DFT results

BiSiTe₃, 2D sheet; r2SCAN; valence band maximum below the vacuum level: 5.55 eV